First-principles data

When VAs₂ (No. 12) is calculated with the RPA on a reaction (on r2SCAN's orbitals, with some energies from r2SCAN) (remark: from its rivals), the −ΔE_RPA for N₂ uptake is 1.93 eV per molecule.

When YSc₂Al (No. 123) (reaction: uptake_N2) is calculated with the RPA on a reaction (on r2SCAN's orbitals, with some energies from r2SCAN) (remark: from its rivals), the −ΔE_RPA for N₂ uptake is 9.05 eV per molecule.